| Compound | Space group | Theory | Result |
|---|---|---|---|
| Rb2KFeF6 | P21/c | PBEsol | net magnetic moment μ 0.00 Bohr magnetons per atom |
| Fe1 Rh2 Zn1 | P4/mmm, #123 | r2SCAN | ΔEf -0.35 eV per atom |
| bismuth(III) oxide (Bi2O3) | P4/nmm, #129 | HSE06+D3 | net magnetic moment μ 0.00 Bohr magnetons per atom |
| O2 Pa1 Ti2 | Cmmm, #65 | r2SCAN | ΔEf -2.24 eV per atom |
| Na1 O5 Si1 V1 | Cc, #9 | r2SCAN | net magnetic moment μ 0.00 Bohr magnetons per atom |
| Cd1 Co1 F6 Tl2 | P4/mmm, #123 | r²SCAN+U | ΔEf -2.24 eV per atom |
| BaMnOS | Cmcm | r²SCAN+rVV10 | volume per atom 19.8 Å³ per atom |
| Pt5 Sr1 Te1 | P4/mmm, #123 | r2SCAN | bulk modulus K 141 GPa |
| K3Nb2W2O12 | P-4m2 | PBE | volume per atom 13.2 Å³ per atom |
| B1 Ga1 Li1 O3 | P-1, #2 | HSE06 | computed E_gap 5.31 eV |
| Tl3CdSbO5 | P-1 | r²SCAN+rVV10 | computed E_gap 2.06 eV |
| C3 Fe17 Y2 | R-3m, #166 | r2SCAN | bulk modulus K 155 GPa |
| sodium dithionate (Na2S2O6) | Pnnm, #58 | PBE | volume per atom 14.8 Å³ per atom |
| EuIr2 | Fd-3m | r2SCAN | max. atomic moment 6.68 μ_B; volume magnetization μ0M 1.30 T; Fermi-level spin polarization magnitude 75 %; energy advantage of parallel spin alignment over the best alternative arrangement 99 meV per magnetic atom |
| Li3EuBe2Ge2 | R-3m | r²SCAN+rVV10 | mass per unit volume 4.27 g/cc; cohesive energy Ec 3.24 eV per atom; DOS at the Fermi level 0.336 per eV per atom |
| Cl2 Cs1 F1 V1 | Cmcm, #63 | r²SCAN+rVV10 | net magnetic moment μ 0.00 Bohr magnetons per atom |
| Ag2 K1 S4 V1 | I-42m, #121 | r²SCAN+rVV10 | volume per atom 22.8 Å³ per atom |
| Ir3 Pa1 | Pm-3m, #221 | r2SCAN | mass per unit volume 20.00 g/cc; decomposition energy (negative if stable) -222 meV/atom; cohesive energy Ec 7.83 eV per atom; DOS at the Fermi level 0.42 per eV per atom |
| NaCaCo2F7 | Imma | r²SCAN+U | mass per unit volume 3.75 g/cc; decomposition energy (negative if stable) 16 meV/atom |
| B6 Mo1 Re1 V1 | P3m1, #156 | r2SCAN | mass per unit volume 8.33 g/cc; decomposition energy (negative if stable) 38 meV/atom; cohesive energy Ec 6.63 eV per atom; DOS at the Fermi level 0.28 per eV per atom |
| Cl6 Si1 Tl2 | P63mc, #186 | DD-RSH-CAM with spin-orbit coupling | computed E_gap 5.09 eV |
| Co4 Ga1 Mn1 | Cmmm, #65 | r2SCAN | max. atomic moment 3.40 μ_B; volume magnetization μ0M 1.72 T; Fermi-level spin polarization magnitude 54 %; energy advantage of parallel spin alignment over the best alternative arrangement 129 meV per magnetic atom |
| In1 Nb6 Sn1 | Pm-3, #200 | PBE | computed E_gap 0.00 eV |
| Cd1 Li2 Pb1 | Fm-3m, #225 | r2SCAN | net magnetic moment μ 0.00 Bohr magnetons per atom |